First-principles data

rhombohedral Au$_{2}$Ni$_{3}$Sn$_{2}$(0001) slab (R$\bar{3}$m, No. 166), 13.5 Å thick film | DFT-PBEsol | computed band gap E$_{g}$: 0.00 eV
tetragonal Ti$_{4}$IrCo (P4/mmm, No. 123) | DFT-HSE06 | net magnetization: 0.10 μB per atom
clinopyroxene LiFeSi$_{2}$O$_{6}$(110) slab (C2/c, No. 15), 12.6 Å thick film | DFT-HSE06 (remark: not the ground state) | maximum site-projected spin moment: 4.069 μB
tetragonal MgRh$_{4}$Zn$_{2}$Ge (P4/mmm, No. 123), neutral Zn on the Rh site (Zn$_{Rh}$), periodic cell with 32 atoms | GAM | electronic DOS in a window of about ±0.4 eV centered on the Fermi energy: 0.248 states/eV per atom